{"formula": "BaCaZnN2", "sg": "I4mm, #107", "xc": "DFT-r2SCAN", "remark": "doubtful", "m_e* [mₑ]": 0.58}
{"formula": "Ag3InGa2Se6", "sg": "C2/m, #12", "xc": "PET-OMAD-S (machine-learned potential)", "atomic volume [Å^3/atom]": 20.3}
{"formula": "Cd4Hg2SSe5", "sg": "R3, #146", "case": "As_Hg center (site 1 of 2), 1 out of 4", "xc": "DFT-HSE06", "remark": "doubtful: it includes the strain energy of another functional's geometry", "ΔE_sub [eV]": 2.56}
{"formula": "LaPt3Al2 (110)", "sg": "Cmcm, #63", "case": "19.0 Å thick layer", "xc": "DFT-PBEsol", "DOS near E_F (about ±0.2 eV) [states/eV per atom]": 0.488}